α-cristobalite SiO2(101) with 4.9 single silanols per nm², surface O atom (bonded to H and Si, and to Mo of the adsorbate; donating an H bond to O; 0.3 Å below the adsorbate-free surface's top heavy atom) beside intact adsorbed MoCl5, coverage 0.61 per nm² by r2SCAN ΔSCF on r2SCAN+rVV10 geometries (remark: its lab check passed, but had no case like this) => O 1s binding energy (referenced to the vacuum level of the adsorbate-free surface, calibrated to one measured line) 539.22 eV, O 1s binding energy shift relative to the substrate peak 1.25 eV, O 1s XPS shift due to initial-state effects, measured from the substrate's own peak 1.44 eV, final-state relaxation term in BE(O 1s) − BE(substrate O 1s) -0.19 eV